Calculated properties

r2SCAN+rVV10 predicts that Cs2CO3 (space group P21/c) has a magnetic moment of 0.00 μ_B/atom.
r2SCAN predicts that Ba5In4S7Te4 (space group Imm2) has a magnetic moment of 0.00 μ_B/atom.
r2SCAN+rVV10 gives Ca8In3 intermetallic (space group P-1) (remark: the magnetic order is undecided) a magnetic moment of 0.06 μ_B/atom.
HSE06 predicts that Al2O6Se (space group Pnnm) has a magnetic moment of 0.00 μ_B/atom.